Simulation summary

Compound, Space group, System, Theory, Remark, Result, experiment
monoclinic TiVWSi6, "P2, No. 3", "neutral W-site vacancy, calculated in a cell of 36 atoms", DFT-r2SCAN, -, average displacement of first-nearest-neighbor atoms away from the defect site -0.071 Å; maximum change in position of a host atom 0.158 Å, -
monoclinic Ag4HgGe2S7, "Cc, No. 9", "O substituting for S (site 2 of 7), 1/14 substitution", DFT-PBEsol, -, a-axis length 17.29 Å; unit cell dimension b 6.704 Å; unit-cell edge length c 10.31 Å; average nearest-neighbor distance at the 4-coordinate dopant site 2.187 Å; lattice volume change on a per-atom basis -2.799 %, -
stannite Ag2CdGeSe4, -, "Au substituting for Ag, 1/10 substitution", DFT-r2SCAN, -, calculated energy gap between occupied and unoccupied states 0.171 eV, -
tetragonal ScAl2Si (100), "I-4m2, No. 119", film thickness 5.8 Å, HISS, -, calculated E_gap 0.0 eV, -
orthorhombic BaScAuTe3, "Cmcm, No. 63", "Se substituting for Te (3-fold site), 1/18 substitution", DFT-PBEsol, -, substitution energy -0.5 eV, -
tetragonal V2Pd3 (110), "I4/mmm, No. 139", film thickness 5.7 Å, DFT-PBEsol, -, specific surface energy 2.3 J m-2, -
orthorhombic NaNpCO5 (100), "Pmn2_1, No. 31", film thickness 12.2 Å, DFT-PBEsol, -, average nearest-neighbor distance 1.605 Å; film thickness (nucleus to nucleus) 11.25 Å; minimum nearest-neighbour distance 1.250 Å, -
orthorhombic Ta2VMn2Co, "Cmcm, No. 63", -, GAM, -, volume 13 Å³/atom, -
tetragonal LaAuZn2In, "I-4m2, No. 119", -, SevenNet-l3i5 (machine-learned potential), -, C44 23.58 GPa; isotropic Poisson ratio (VRH) 0.385; longitudinal sound velocity vl (polycrystalline) 3.259 km s⁻¹; polycrystalline shear wave velocity 1.407 km s⁻¹; elastic-constant Debye temperature TD 169.5 K, -
tetragonal La2Pd4GaAs3, "P-4m2, No. 115", -, DFT-HSE06, -, average DOS within approximately ±0.4 eV of the Fermi level 0.354 states/eV per atom, -
orthorhombic FeCoNi (001), "Pnma, No. 62", film thickness 3.7 Å, DFT-HSE06, -, average DOS within approximately ±0.2 eV of the Fermi level 0.319 states/eV per atom; spin polarization ratio near the Fermi energy -33.83 %; max. atomic spin moment ms 3.376 μB, -
trigonal Fe2Al (0001), "P-3m1, No. 164", film thickness 5.1 Å, DFT-r2SCAN, -, work function 4.4 eV, -
B2 thorium monoantimonide (110), -, film thickness 13.5 Å, DFT-r2SCAN, -, average nearest-neighbor distance 3.280 Å; film thickness (nucleus to nucleus) 11.12 Å; minimum nearest-neighbour distance 3.193 Å, -
hexagonal NaCuS, "P6_3/mmc, No. 194", -, MVS, -, calculated maximum gap around the Fermi energy 1.109 eV; calculated energy gap between occupied and unoccupied states 1.109 eV, -
orthorhombic Cd3S2Se (010), "Fdd2, No. 43", film thickness 12.5 Å, DFT-HSE06, -, calculated E_gap 2.3 eV, -
orthorhombic Ca2MgSe3 (100), "Immm, No. 71", film thickness 6.1 Å, r2SCAN+D3(BJ)-ATM, -, specific surface energy 1.1 J m-2, -
hexagonal Hf3Co2Zn3 (10-10), "P-62m, No. 189", film thickness 5.8 Å, DFT-r2SCAN, -, average nearest-neighbor distance 2.533 Å; film thickness (nucleus to nucleus) 4.448 Å; minimum nearest-neighbour distance 2.457 Å, -
trigonal Ru2BiO6, "P-31m, No. 162", -, DFT-HSE06, -, calculated E_gap 0.0 eV, -
rhombohedral Ba2AuO2I (11-20), "R-3m, No. 166", film thickness 4.3 Å, BEEF-vdW, -, ionization potential (IP) 4.0 eV, -
monoclinic W3SnS4Se4, "Pm, No. 6", "P substituting for S (site 1 of 4), 1/8 substitution", PET-OMAD-S (machine-learned potential), doubtful: it includes the strain energy of another functional's geometry, substitution energy 1.3 eV, -
cubic MgRh2Al, "Fm-3m, No. 225", "neutral interstitial C, calculated in a cell of 32 atoms", DFT-PBEsol, -, average DOS within approximately ±0.4 eV of the Fermi level 0.275 states/eV per atom, -
trigonal ordered CdS0.125Se0.375Te0.5, "P3m1, No. 156", "P substituting for Se (site 2 of 3), 1/9 substitution", DFT-PBEsol, -, substitution energy 1.8 eV, -
Sn2Ge6Se7Te, Pm, "neutral Ge-on-Sn antisite (site 1 of 2), 32-atom cell, from the pure elements", rVV10, -, formation energy E_f 0.4 eV, -
trigonal sodium bismuthide (Na3Bi), "P-3c1, No. 165", -, PET-OMat-S (machine-learned potential), -, formation energy per atom -0.4 eV/atom, Na3Bi (P63/mmc): formation enthalpy -190.5 kJ/mol
monoclinic HfRh6Al5, "C2/m, No. 12", "neutral antisite Hf on the Al sublattice (site 2 of 3), 36-atom host supercell, chemical potentials taken from the elemental phases", optB86b-vdW, doubtful: it includes the strain energy of another functional's geometry, formation energy E_f 0.8 eV, -
monoclinic TaV2N (001), "C2/m, No. 12", film thickness 5.6 Å, DFT-PBEsol, -, work function 3.6 eV, -
hexagonal Pt2BiSb, "P-6m2, No. 187", "neutral Sb-site vacancy, 32-atom host supercell, chemical potentials taken from the elemental phases", r2SCAN+SOC, doubtful: it includes the strain energy of another functional's geometry, formation energy E_f 1.7 eV, -
tetragonal Y2Cu3InGa4, "P-4m2, No. 115", -, DFT-HSE06, -, average DOS within approximately ±0.4 eV of the Fermi level 0.301 states/eV per atom, -
IrSiTe, P21/c, "(010) surface, 6.3 Å film", TASK, -, ionization potential (IP) 4.8 eV, -
tetragonal Ba2InO4, "I4/mmm, No. 139", -, DFT-PBEsol, -, volume 17 Å³/atom, -
rhombohedral CsICl6, "R-3m, No. 166", -, WC, -, directional harmonic mean hole mass ⟨1/mh*⟩⁻¹ 1.230 mₑ, -
Ca3ZnAl3Sn2, P-62m, "(10-10) surface, 6.3 Å film", SCAN+rVV10, doubtful: it includes the strain energy of another functional's geometry, specific surface energy 1.0 J m-2, -